DFT results

* Ru(0001) slab, initially bare, with O surface coverage of 5.3 atoms per square nanometre, A = 0.76 nm² per surface cell: r2SCAN+rVV10 (remark: from a provisional projection) mean O-Ru ICOHP (added O bonded to 3 Ru, in an hcp hollow) -3.52 eV, mean O-Ru bond order ICOBI (added O bonded to 3 Ru, in an hcp hollow) 0.47